MgO (Fm-3m), interstitial Na, charge +1; PBEsol; sodium–oxygen distance for the 4 closest oxygen neighbors: 1.96 Å; radial force constant kr between Na and each of its 4 nearest O neighbours: 11.4 eV/Å²; sodium–magnesium distance for the 4 closest magnesium neighbors: 2.17 Å; radial force constant kr between Na and each of its 4 nearest Mg neighbours: 6.0 eV/Å²